pristine Mo(110), Mo(CO)6 adsorbed on a full inhibitor layer of ethanol (bound by EtOH → C2H5O* + ½ H2; 5.9 per nm²), less one molecule per cell,, 1.54 nm² cell, gas at 10 Pa | transition-state theory on rev-vdW-DF2//r²SCAN+rVV10 (remark: not checked against measurements; the adsorbed molecule has taken so much charge that it has all but reacted; the inhibitors move aside, over an unknown barrier; the reference layer relaxed to a lower form; with estimated vibrations) | log10 of the equilibrium site occupancy (fraction of sites) by the intact molecule at 250 °C, neglecting reactions: 0.0
added Cu atom in a-Si₃N₄, charge +2, mean over cells' lowest sites | r²SCAN (remark: this method missed its lab check; a learned potential made the glass; the guest binds to a flaw of the glass in some cells) | first-neighbour distance of the Cu atom: 1.90 angstrom
boron nitride (BN) [F4̄3m, cubic], twin lamella three spacings thick on (111), both faces together | HSE06 on r²SCAN geometries | electron potential energy discontinuity at the fault, positive if higher on the cation-face side: 0.089 eV
gas-phase dissociative electron attachment e⁻ + GeCl2(SMe2) → GeCl(SMe2)⁻ (as loosely held pieces) + Cl | B2GP-PLYP-D3(BJ)//ωB97X-D3(BJ) (remark: not checked against measurements) | thermochemical threshold at 0 K: 3.34 eV
CrB-type AlZr, r2SCAN structure, axes a < c < b | LAK | ballistic conductance per unit area across the (111) plane: 0.699 ×10¹⁵ S/m²
beta-MoB [Cmcm], r2SCAN structure, axes c < a < b | r²SCAN | ρλ along the a axis at constant λ: 9.14 ×10⁻¹⁶ Ω m² | ρλ along the b axis at constant λ: 7.89 ×10⁻¹⁶ Ω m² | ρλ along the c axis at constant λ: 5.66 ×10⁻¹⁶ Ω m² | ρ_0λ from the directionally averaged conductivity in the constant-mean-free-path approximation: 7.27 ×10⁻¹⁶ Ω m²
diamond (carbon), Fe(C) defect, neutral | r²SCAN + T-matrix (remark: not checked against measurements) | frequency of resonant phonon scattering: 8.7 THz
HfZrO4 [Pc], Ti on Hf's site, polar orthorhombic phase, Hf and Zr in alternate (001) planes, charge -2, spin 1, about C1 symmetry, nucleus: Zr with 7 O at 2.05 to 2.34 Å, 3.38 Å from the atom with the most spin | r²SCAN on HSE06 geometries (remark: hardly checked against measurements for such a metal; the isotropic part lacks core polarization; in a test radical the isotropic part was over 25% off the all-electron value) | ⁹¹Zr anisotropic hyperfine coupling constant b (A∥ = a + 2b): -0.32 MHz
hafnon (hafnium(IV) silicate), Hᵢ–Hᵢ complex, in its lowest form at each charge | HSE (remark: not checked against measurements) | (0/-2) transition level above the valence band: 5.53 eV | pressure coefficient of the energy separation from the VBM up to the (0/-2) level: 4 meV/GPa | shift per unit pressure of the (0/-2) trap depth measured from the conduction band edge, E_C − E_T: 20 meV/GPa
initially bare bixbyite In2O3(111), after adsorbing 6.8 HBr per nm², 1.78 nm² cell | HSE06//r²SCAN+rVV10 (remark: a rebuilt layer, which a real surface needn't reach) | vacuum level shift relative to the unmodified surface, referenced to the electrostatic potential deep in the slab: 1.66 eV
SiH₂F* -> SiH₂* + F* on IrSi(011) with Si termination, in the b < a < c setting | optB88-vdW//rev-vdW-DF2 (remark: the same calculation in rev-vdW-DF2 missed its lab check; the saddle has no imaginary mode on a rigid slab) | transition-state energy relative to the adsorbed reactant: 0.30 eV
aqueous cleavage of the Si-N bond of Si(NH2)2(OH)-NHSiH3 (a cluster model of silicon nitride) by H2O2 (keeping its O-O bond), 3 further explicit waters, etchant at 1 mol/L, associative path | ωB97M-V/SMD//B3LYP-D4 (remark: this method missed its lab check) | IM3 adduct electronic energy (vs. free reactants): -40.2 kJ/mol | electronic energy of the fourth transition structure (breaking of the Si–N bond) measured from the reactants at infinite separation: -29.2 kJ/mol | electronic energy of the exit-channel complex relative to the separated-reactant asymptote: -105.1 kJ/mol